According to PBEsol, Al$_{4}$PtNi (Cmmm) has a volume of 14 Å³ per atom.